Q: What does r2SCAN give for an O atom (bonded to 2 In and 1 Ga; 3.44 Å from the defect) at an O vacancy (charge +2; the missing O was bonded to 1 In, 1 Ga and 1 Zn; nearest metals Ga at 2.2 Å, In at 2.5 Å, Zn at 2.6 Å, In at 3.1 Å and Ga at 3.5 Å) in amorphous oxide with a metal composition of In:Ga:Zn = 3:2:1 (remark: not checked against measurements; a learned potential made the glass; without the cell's charged background, about 0.2 eV higher per unit of positive charge; with the core hole its sign may differ)?
A: The initial-state O 1s binding-energy shift (relative to its element's mean in the defect-free film) is 0.53 eV and the initial-state O 1s binding-energy shift (relative to the same atom without the defect) is 0.18 eV.

Task: estimate the ωB97M-V//r2SCAN+rVV10 result for the reaction Cu* + pyridine(g) → Cu(py)* (py = pyridine) at a top Cu atom (originally bonded to 3 Br) on CuBr(110) slab (simulation cell with a 1.78 nm² cross-section parallel to the surface) (remark: not checked against measurements; the whole slab distorted, so it may not be the real surface).
Answer: reaction energy of the ligand's uptake -1.06 eV